DFT results

crystal & space group & system & method & surface formation energy [J m⁻²] \\
\hline
URh6Sn & P4/mmm & (113) surface & r2SCAN & 1.86 \\
(10$\bar{1}$2)-oriented Zr$_{5}$As$_{3}$O surface & P6$_{3}$/mcm & - & PBEsol & 1.51 \\
(10$\bar{1}$0)-oriented Ta$_{2}$Hf$_{3}$Si$_{3}$B surface & P6$_{3}$/mcm & - & r2SCAN & 2.23 \\
Pb$_{3}$CdRu$_{4}$O$_{14}$ (lead cadmium ruthenium oxide) & Pmna & (101) surface & r2SCAN & 0.98 \\